Formula, Symmetry, System, Theory, Formation energy E_f [eV]
AlInGa2P4, I-42m, "neutral Li_i defect, 32-atom supercell, elemental reference states", PET-MAD-S 1.6 (machine-learned potential), -0.51